Computed values

r²SCAN with semicore states predicts that an In atom (bonded to 5 O at 2.05 to 2.42 Å) in reduced-density amorphous InGaZnO4 (ρ = 4.75 g cm⁻³) (defect-free, quenched sample 7) (remark: such values missed their lab check, which had only other elements; a learned potential made the glass) has a quadrupole coupling C_Q of ¹¹⁵In of 477 MHz.